Compound & Symmetry & Method & Remark & Formation energy from the elements [eV atom⁻¹] \\
\hline
LaLi$_5$ & F$\bar{4}$3m, #216 & r²SCAN+SOC & - & 0.07 \\
CoNi$_2$AuIn$_2$ & P$\bar{4}$m2, #115 & HSE06 & not the ground state & -0.06 \\